Calculated properties

## TiCu₂Sb (P4/mmm)
r2SCAN+D3(BJ)-ATM results
electronic DOS in a window of about ±0.4 eV centered on the Fermi energy: 0.445 states/eV per atom

## YCrPt₆ (P4/mmm), point defect Pd(Pt) (next to 8 Pt and 4 Y), 1/24 substitution
r²SCAN results
electronic DOS in a window of about ±0.4 eV centered on the Fermi energy: 0.897 states/eV per atom
spin polarization around the Fermi energy: 32.60 %
total magnetic moment per cell: 11.74 μ_B
maximum local spin moment: 3.252 μ_B

## Sc₂Ni₃Cu₃ (R32)
SCAN+rVV10 results
electronic DOS in a window of about ±0.4 eV centered on the Fermi energy: 0.527 states/eV per atom

## Co₇Al (Fm3̄m), neutral point defect Al(Co) (next to 12 Co), supercell of 32 atoms
HSE06 results
remark: doubtful: the cells may be in different spin or electronic states, so their differences needn't come from the stated change
electronic DOS in a window of about ±0.4 eV centered on the Fermi energy: 0.265 states/eV per atom
spin polarization around the Fermi energy: -11.41 %
total magnetic moment per cell: 43.15 μ_B
maximum local spin moment: 1.757 μ_B